DFT results

Compound & Space group & Theory & G_VRH [GPa] & Young's modulus E in the Hill approximation [GPa] & Hill-averaged Poisson ratio & v_L (polycrystal) [km/s] & Speed of sound (shear waves, polycrystal) [km/s] & Debye characteristic temperature from elastic data [K] \\
\hline
KAg2BiCl6 & #148 & PET-MAD-S 1.6 (machine-learned potential) & 5.74 & 15.20 & 0.325 & 2.468 & 1.257 & 133.6 \\